C40 TaGe2, (0001) surface plane, 13.6 Å thick layer by r²SCAN (remark: doubtful: it includes the strain energy of another functional's geometry) => E_surf 1.87 J/m^2
B1 CaTe, (001) surface plane, 15.7 Å thick layer by PET-OMAD-S (machine-learned potential) => E_surf 0.32 J/m^2
AlN in F-43m, (110) surface, 10.8 Å film by RPBE => E_surf 2.27 J/m^2
CoPd in R-3m, (11-20) surface, 9.2 Å film by GGA-PBE (remark: doubtful: it includes the strain energy of another functional's geometry) => E_surf 1.90 J/m^2
NaTl in Fd-3m, (001) surface, 7.5 Å film by GGA-PBE (remark: doubtful: it includes the strain energy of another functional's geometry) => E_surf 0.35 J/m^2
WTi5C6 in C2/m, (100) surface, 6.4 Å film by LDA => E_surf 2.06 J/m^2
rhombohedral InScN2 in R-3m, (11-20) surface plane, 8.2 Å thick layer by PET-OMat-S (machine-learned potential) => E_surf 1.93 J/m^2
merenskyite (PdTe2), (11-20) surface plane, 10.1 Å thick layer by PET-OMAD-S (machine-learned potential) => E_surf 0.70 J/m^2
orthorhombic TiO2 in Pnma, (001) surface plane, 13.5 Å thick layer by Buckingham (force field) => E_surf 0.74 J/m^2; vs experiment: TiO2 (rutile, P42/mnm): mean surface energy = 2.2 J/m² (calorimetry)
monoclinic Mg2PdPt in C2/m, (010) surface plane, 4.5 Å thick layer by PET-MAD-S 1.6 (machine-learned potential) => E_surf 1.37 J/m^2
monoclinic VTa in P2_1/m, (100) surface plane, 8.3 Å thick layer by GGA-PBE => E_surf 2.57 J/m^2
orthorhombic AuCa3 in Pnma, (010) surface plane, 9.7 Å thick layer by r²SCAN => E_surf 0.52 J/m^2
rock-salt LaS, (001) surface plane, 8.7 Å thick layer by GGA-PBEsol => E_surf 0.65 J/m^2
1H-AlCaSi, (11-20) surface plane, 4.2 Å thick layer by GGA-PBEsol (remark: doubtful: it includes the strain energy of another functional's geometry) => E_surf 1.13 J/m^2
hexagonal NbSi2, (0001) surface plane, 10.9 Å thick layer by r²SCAN => E_surf 2.41 J/m^2
beta-Ga2O3, (100) surface plane, 17.9 Å thick layer by PBE+D3 (remark: doubtful: it includes the strain energy of another functional's geometry) => E_surf 0.79 J/m^2